Computed values

- C1 Ge3 Te4 Y8 (No. 166), Ge-site As (AsGe), 1 in 6: SCAN+rVV10 (remark: doubtful: it includes the strain energy of another functional's geometry) substitution energy E_sub -1.84 eV
- L21 MnCo2Sn, Co-site Rh (RhCo), 1 in 16: PBEsol substitution energy E_sub -0.42 eV